Simulation summary

When a (101)-oriented surface of Sr2Pt4Ga3Al (No. 115) (half a layer of Sr termination above PtGa) is calculated with DFT (r2SCAN), the E_vac − EF is 2.94 eV. When K migration by the vacancy mechanism in KCaP3O9 (P-6c2) (charge: 1, path: the easiest) is calculated with r²SCAN on a learned potential's paths, the diffusion barrier is 0.90 eV. We ran r²SCAN with HSE06 band edges on the Mg self-interstitial (Mg(i)) in CaMgSe2 (No. 166) (remark: further charges may be stable) and found that its emission linewidth at 300 K for hole capture by the +1 charge state is 0.59 eV. We ran r²SCAN with HSE06 band edges on Bi on the Mg site (Bi(Mg)) in BiMg2O2(PO4) (No. 62) (4c position, (x, y, z) = (0.41, 0.25, 0.8)) (remark: further charges may be stable) and found that its emission linewidth at 300 K for hole capture by the -1 charge state is 0.61 eV. When the Ge vacancy (V(Ge)) in K2GeSe3 (No. 2) (in the growth regime where the defect forms most readily) is calculated with r²SCAN+rVV10 with HSE06 band edges, the charge-state +2 formation energy (EF at the VB maximum) is -0.13 eV, the charge-state +1 formation energy (EF at the VB maximum) is 0.36 eV, the charge-state 0 formation energy (EF at the VB maximum) is 1.03 eV, the charge-state -1 formation energy (EF at the VB maximum) is 3.29 eV, the charge-state -2 formation energy (EF at the VB maximum) is 5.29 eV and the charge-state -3 formation energy (EF at the VB maximum) is 8.78 eV. We ran DFT (r2SCAN) on the (111) surface of CaCTeO5 (Pbca) (ending in O over 3 O, from the bulk band edges) and found that its IP is 6.59 eV. We ran r²SCAN+rVV10 with HSE06 band edges on Mg on Cu's site in KCu2NbSe4 (Ama2) (site 4a at 0 0 0.26) and found that its ZPL energy for hole capture by the 0 charge state is 1.41 eV, its lattice reorganization energy λ (h⁺ capture, initial q = 0) is 0.15 eV, its PL peak position for radiative hole capture by the 0 charge state is 1.26 eV and its emission linewidth at 300 K for hole capture by the 0 charge state is 0.21 eV. We ran r²SCAN with HSE06 band edges on Ga at the Al position (Ga(Al)) in theta-alumina (4i site, fractional coordinates 0.09, 0, 0.3, growth regime where this defect forms most readily) and found that its formation energy with the Fermi level at midgap is 0.11 eV. We ran r²SCAN+rVV10 on a random alloy of Ga0.111Al0.889Sb (F-43m) and found that its formation energy from the elements is -0.23 eV atom⁻¹. When the (001) surface of Sc3In2Ga (P4/mmm) (ending in In over Sc and In and, on the other side, ending in Sc over Ga) is calculated with DFT (r2SCAN), the surface energy γ̄ (mean of top and bottom surfaces) is 1.53 J m⁻² and the mean direction-averaged surface stress (tensile positive) is 0.2 N/m. We ran r²SCAN with HSE06 band edges on Al at the Sn position (Al(Sn)) in perovskite calcium stannate and found that its number of unpaired electrons (q = +3) is 0.00, its number of unpaired electrons (q = +2) is 1, its number of unpaired electrons (q = 0) is 1 and its number of unpaired electrons (q = -1) is 0.00. We ran r²SCAN with HSE06 band edges on La at the Ca position (La(Ca)) in CaGe4O9 (No. 5) (in the growth regime where the defect forms most readily) and found that its charge-state +1 formation energy (EF at the VB maximum) is -3.65 eV and its charge-state -1 formation energy (EF at the VB maximum) is 5.27 eV. When a (10-11)-oriented surface of RbCeSe2 (No. 166) (half a layer of Rb termination above Se, from the bulk band edges) is calculated with r²SCAN+rVV10, the IP is 3.08 eV. We ran r²SCAN+rVV10 with HSE06 band edges on the Hf vacancy (V(Hf)) in CdI2-type hafnium disulfide (in the growth regime where the defect forms most readily) and found that its charge-state +2 formation energy (EF at the VB maximum) is 2.49 eV, its charge-state +1 formation energy (EF at the VB maximum) is 3.17 eV, its charge-state 0 formation energy (EF at the VB maximum) is 3.36 eV, its charge-state -1 formation energy (EF at the VB maximum) is 4.49 eV, its charge-state -2 formation energy (EF at the VB maximum) is 5.22 eV and its charge-state -3 formation energy (EF at the VB maximum) is 6.61 eV. We ran DFT (r2SCAN) on a (101)-oriented surface of MnCo4Ge6 (No. 121) (half a layer of Ge termination above Ge and Co) and found that its outward displacement of the outermost Ge atoms relative to the slab centre is -0.35 Å. When Li at the Be position (Li(Be)) in BeGeAs2 (No. 122) is calculated with hybrid DFT (HSE06), the acceptor ionization energy (−/0) is 0.04 eV and the (−/0) level's depth below the conduction band minimum is 1.26 eV.